{"compound": "cubic Ga7AlAs8", "space_group": "F-43m", "system": "bismuth incorporated on the gallium sublattice, ordered alloy, Wyckoff position 4a, coordinated by 4 As at an average distance of 2.46 Å", "method": "DD-RSH-CAM", "d_min(Bi–As), q = +2 [Å]": 2.66, "Bi off-site displacement, q = +2 [Å]": 0.05, "d_min(Bi–As), q = +1 [Å]": 2.71, "Bi off-site displacement, q = +1 [Å]": 0.03, "d_min(Bi–As), q = 0 [Å]": 2.76, "Bi off-site displacement, q = 0 [Å]": 0.30}